With r2SCAN shifted to the HSE06 gap, we obtain for sodium hexafluorophosphate (Fm-3m, No. 225) a zero-frequency electronic refractive index of 1.29, a clamped-ion dielectric permittivity ε(∞) of 1.67, a 589 nm refractive index of 1.30, an Abbe coefficient of 150, a direct-transition absorption onset at α = 1 × 10⁴ cm⁻¹ of 10.87 eV and a calculated absorption edge offset above Eg of 1.06 eV.